## TaUCsO6 (No. 62)
r²SCAN results
magnetic moment: 0.00 μB/atom